Calculated properties

NaLaVO4 in P4/nmm, -2.25% uniaxial strain along [001], other dimensions held by r²SCAN (remark: not the ground state; without LO-TO splitting) => ω_max(Γ) 981 cm^-1